According to HSE06 (relaxed in HSE06), O_i in a-In-Ga-O (In:Ga = 2:1) (at a site where it rests at charge 0 as a peroxide ion, with O bonded to Ga at 1.98 Å, In at 2.30 Å, In at 2.32 Å, and O bonded to Ga at 2.13 Å, In at 2.13 Å, Fermi level at the conduction band minimum, against ½O2) (remark: a learned potential made the glass; not checked against measurements, and a related check on crystals missed; one site in one model) has an E_f (q = 0) of 1.19 eV, an E_f (q = -1) of 0.75 eV and an E_f (q = -2) of -0.66 eV.
According to DFT-HSE06, interstitial O in amorphous In-Ga-Zn oxide (In:Ga:Zn = 1:3:2) (at a site where it rests at charge 0 as a peroxide ion, with O bonded to Ga at 1.87 Å, Zn at 2.06 Å, Zn at 2.44 Å, and O bonded to Zn at 1.94 Å, Zn at 1.99 Å, Fermi level at the conduction band minimum, against ½O2) (remark: a learned potential made the glass; not checked against measurements, and a related check on crystals missed; a single hole may be bound too weakly; one site in one model) has an E_f (q = -1) of 0.66 eV.
According to r²SCAN+rVV10//rev-vdW-DF2, SiClOCH(CH2N(CH3)2)(CH3) adsorbed on the nickel-terminated (100) surface of δ-phase Ni2Si (indexed with b < a < c) (remark: the same calculation in rev-vdW-DF2 missed its lab check) has a formation energy (against CH4(g), NH3(g), H2O(g), SiH4(g), HCl(g) and H2(g)) of 0.73 eV.
According to optB88-vdW//rev-vdW-DF2, CH3CH2CH bound to the silicon-terminated (10-11) face of hexagonal-phase MoSi2 (remark: the same calculation in rev-vdW-DF2 missed its lab check) has a ΔEf [CH4(g)/H2(g) reference] of 1.50 eV.
At the r²SCAN+rVV10//rev-vdW-DF2 level, the CH3CHC(O)CCHCHC adsorbate on Ir(111) (remark: the same calculation in rev-vdW-DF2 missed its lab check) shows a formation energy referenced to gas-phase CH4, H2O and H2 of 7.25 eV.
According to rev-vdW-DF2, SiH3SiH adsorbed on Si-terminated t-WSi2(112) (remark: this method missed its lab check) has a ΔEf [SiH4(g)/H2(g) reference] of -0.84 eV.
At the HISS level, an O vacancy near the interface of SiO2 on Si3N4 (0.2 Å into the amorphous SiO2 from interface 2, at a site bonded to 2 Si, Fermi level at the VBM of amorphous Si3N4, against O2 molecules) (remark: one site in one model; the defect moves or rebonds away from this site; not checked against measurements) shows an E_f (q = +2) of 3.55 eV and an E_f (q = +1) of 4.44 eV.
According to DFT-r2SCAN, V_O near the a-HfO2/a-InGaZnO4 interface (5.7 Å into the amorphous HfO2 from interface 1, at a site bonded to 3 Hf, Fermi level at the VBM of amorphous InGaZnO4, against O2 molecules) (remark: one site in one model; a lower structure may be missing; not checked against measurements) has an E_f (q = +2) of -1.40 eV.
At the DD-PBE0 level, F on O's site in amorphous In-Ga-Zn oxide (In:Ga:Zn = 3:1:1) (at an O site originally bonded to Ga at 1.86 Å, Zn at 2.06 Å, In at 2.34 Å, In at 2.48 Å, Fermi level at the conduction band minimum, against ½F2 and ½O2) (remark: a learned potential made the glass; not checked against measurements; one site in one model) shows an E_f (q = +1) of -1.38 eV and an E_f (q = -1) of 0.36 eV.
At the RPBE//rev-vdW-DF2 level, Cp adsorbed on Si-terminated CoSi2(111) precovered with 2.0 Co(Cp) per nm² (1.49 nm² cell) (remark: the same calculation in rev-vdW-DF2 missed its lab check on clean surfaces) shows a ΔEf [CH4(g)/H2(g) reference] of 7.42 eV.
According to HSE06 (relaxed in HSE06), a single F-for-O substitution in an amorphous oxide with cation composition In:Ga:Zn = 2:3:1 (at an O site originally bonded to Ga at 1.84 Å, Ga at 1.85 Å, In at 2.16 Å, Fermi level at the conduction band minimum, against ½F2 and ½O2) (remark: a learned potential made the glass; not checked against measurements; one site in one model) has an E_f (q = +1) of -0.06 eV.
At the DFT-HSE06 level, molecular O2 trapped interstitially in an amorphous In/Ga/Zn oxide, In:Ga:Zn = 1:4:1 (at a site beside a void where it rests at charge 0 as a triplet O2 molecule, with O bonded to no metal, and O bonded to no metal, Fermi level at the conduction band minimum, against O2 gas) (remark: a learned potential made the glass; not checked against measurements, and a related check on crystals missed; without dispersion; one site in one model) shows an E_f (q = 0) of 1.38 eV, an E_f (q = -1) of 0.66 eV and an E_f (q = -2) of -0.05 eV.